hexagonal ordered Ba0.5Sr0.5Sn3 [P-6m2] by r²SCAN => bandwidth of hyperbolic dispersion 0.25 eV, metric chroma (C*) 2, L* value 83, CIELAB a* 2, b* -1, lowest plasma energy E_p over electric-field directions 2.85 eV
tetragonal Bi2Pd [I4/mmm] by r2SCAN+rVV10 => bandwidth of hyperbolic dispersion 0.00 eV, metric chroma (C*) 1, L* value 82, CIELAB a* -1, b* -1, lowest plasma energy E_p over electric-field directions 5.65 eV